Calculated properties

compound	space group	system	functional	total spin moment per cell [Bohr magnetons]	maximum local spin moment [Bohr magnetons]
Li2MnTeO6	R3	point defect Se_Te, substitution level 1/4	r2SCAN meta-GGA	12	2.606
MgCd2ZnO4	Cm	N substituting for O (site 6 of 8), 6.25% N	DFT (PBEsol)	1	0.528